Simulation summary

1. diffusion of the Si vacancy along the coincidence interface of Si-terminated CoSi2(111) with N-terminated wurtzite AlN(000-1), 9:13 lattice match, 13.9° rotation, strains of 0.7% and 0.7% in AlN: RPBE (remark: the same calculation in r2SCAN missed its lab check; an idealized interface) defect segregation energy, E_seg, from the CoSi2 bulk to the boundary (negative for attraction) -1.79 eV
2. V_O–F complex near the a-Al2O3/β-Ga2O3(-201) interface, 1.4 Å deep in a-Al2O3, measured from interface 1: HISS (remark: one site in one model; not checked against measurements) energy released on binding a free F atom, with the defect in charge state +1 both before and after 7.69 eV, binding energy (positive if bound) relative to a free F atom (Fermi level at the CBM of β-Ga2O3) 6.68 eV